Simulation summary

Calculations on Co2Pt2Ni3 (C2/m, #12) (+2.4% uniaxial strain along [010]) with LDA yield a net moment of 0.9 μB/atom.